Computed values

With DFT (r2SCAN), we obtain for Ti4MoCo (106) [Amm2] a surface energy of 2.30 J/m². Calculations on thallium(III) sulfide (110) [Cmc2_1] with r2SCAN+rVV10 yield a surface energy of 0.32 J/m². With DFT (r2SCAN), we obtain for YGa2 (11-22) [P6/mmm] a surface energy of 1.25 J/m². Calculations on orthorhombic lanthanum yttrium oxide (001) with DFT (r2SCAN) yield a surface energy of 1.17 J/m². Calculations on Mn3FeAl4 (110) [P4/mmm] with DFT (r2SCAN) yield a surface energy of 1.74 J/m². Calculations on FeB-type titanium monosilicide (211) [Pnma] with DFT (r2SCAN) yield a surface energy of 1.85 J/m². With DFT (r2SCAN), we obtain for Sr2AuIn5 (100) [Cmcm] a surface energy of 0.58 J/m². Calculations on Mn2VGe (331) [Fm-3m] with DFT (r2SCAN) yield a surface energy of 1.64 J/m². With DFT (r2SCAN), we obtain for YFe2Ge2 (103) [I4/mmm] a surface energy of 1.24 J/m². Calculations on SiAs4Se8 (311) [F-43m] with r2SCAN+rVV10 yield a surface energy of 0.31 J/m². With r2SCAN+rVV10, we obtain for Hg2ZnTeS2 (310) [Cmc2_1] a surface energy of 0.37 J/m². Calculations on Y2MgSe4 (311) [Fd-3m] with DFT (r2SCAN) yield a surface energy of 0.68 J/m². With DFT (r2SCAN), we obtain for Sc2Co (321) [I4/mcm] a surface energy of 1.31 J/m². Calculations on ZnInAsSe (114) [P-4m2] with r2SCAN+rVV10 yield a surface energy of 0.64 J/m². Calculations on Ba4FeNbO8 (10-2) [P2_1/c] with DFT (r2SCAN) yield a surface energy of 0.75 J/m². With DFT (r2SCAN), we obtain for the (210) surface of cubic SrSnO3 [Pm-3m] a surface energy of 1.52 J/m². Calculations on TiV5 (211) [P-1] with DFT (PBEsol) yield a surface energy of 2.54 J/m². With DFT (r2SCAN), we obtain for AgAsO2 (100) [C2] a surface energy of 0.36 J/m². Calculations on P4Se5 (100) [Pna2_1] with r2SCAN+D4 (remark: perhaps lowered by a distortion) yield a surface energy of 0.10 J/m². Calculations on the (101) surface of chalcopyrite ZnSiP2 [I-42d] with DFT (r2SCAN) yield a surface energy of 1.05 J/m². Calculations on Cu2SnSeS2 (100) [Cmc2_1] with r2SCAN+rVV10 yield a surface energy of 0.46 J/m². With DFT (r2SCAN), we obtain for Zr2TcAl3 (20-21) [P6_3/mmc] a surface energy of 1.96 J/m². Calculations on Bi2CoFeO6 (010) [Cm] with DFT (r2SCAN) yield a surface energy of 0.97 J/m². With DFT (r2SCAN), we obtain for lithium monophosphide (001) [P2_1/c] a surface energy of 0.36 J/m². With DFT (r2SCAN), we obtain for potassium beryllium phosphate (110) [Pna2_1] a surface energy of 0.63 J/m². Calculations on Ta2Be (312) [I4/mcm] with DFT (r2SCAN) yield a surface energy of 3.05 J/m². Calculations on ZrNiAl-type HoPdAl (11-21) with DFT (r2SCAN) yield a surface energy of 1.32 J/m². Calculations on TbRh2Ge2 (001) [I4/mmm] with DFT (r2SCAN) yield a surface energy of 1.28 J/m². With r2SCAN+U+rVV10, we obtain for the (10-17) surface of ilmenite-type ZnTiO3 [R-3] a surface energy of 1.07 J/m². With DFT (r2SCAN), we obtain for diiron silicide (10-10) [P-3m1] a surface energy of 2.18 J/m². With DFT (r2SCAN), we obtain for Tl-1212 TlSr2YCu2O7 (103) a surface energy of 1.05 J/m². With DFT (r2SCAN), we obtain for BaLu2S4 (001) [Pnma] a surface energy of 0.73 J/m².